## TaSiC2 (11-20) (R3m, No. 160), 8.0 Å film
GGA-PBEsol results
mean nearest-neighbor separation: 1.901 Å
extent of the slab's atomic coordinates along the surface normal: 6.527 Å
minimum interatomic distance: 1.807 Å

## TiNbAlC (11-20) (P-3m1, No. 164), 7.7 Å film
GGA-PBEsol results
mean nearest-neighbor separation: 2.245 Å
extent of the slab's atomic coordinates along the surface normal: 6.105 Å
minimum interatomic distance: 2.005 Å

## Ca2CuO2Cl2 (100) (I4/mmm, No. 139), 5.7 Å film
GGA-PBEsol results
mean nearest-neighbor separation: 2.279 Å
extent of the slab's atomic coordinates along the surface normal: 3.991 Å
minimum interatomic distance: 1.901 Å

## SrCdAlSi2 (P3m1), (11-20) surface, 6.5 Å film
GGA-PBE results
mean nearest-neighbor separation: 2.614 Å
extent of the slab's atomic coordinates along the surface normal: 5.182 Å
minimum interatomic distance: 2.458 Å

## ZnCd3Se4 (I-42m), sheet, 1 layer
PBE+D3(BJ) results
mean nearest-neighbor separation: 2.631 Å
vertical distance between the top and bottom atoms: 3.110 Å
unit cell dimension a: 6.180 Å

## TiWTe8 (110) (P422, No. 89), 9.1 Å film
GGA-PBEsol results
mean nearest-neighbor separation: 2.784 Å
extent of the slab's atomic coordinates along the surface normal: 8.304 Å
minimum interatomic distance: 2.751 Å

## B2 ScAg (110), 12.0 Å film
GGA-PBEsol results
mean nearest-neighbor separation: 2.860 Å
extent of the slab's atomic coordinates along the surface normal: 9.575 Å
minimum interatomic distance: 2.800 Å

## ordered Hf0.5Zr0.5O2 (100) (P2_1, No. 4), 10.1 Å film
GGA-PBEsol results
mean nearest-neighbor separation: 2.027 Å
extent of the slab's atomic coordinates along the surface normal: 9.241 Å
minimum interatomic distance: 1.939 Å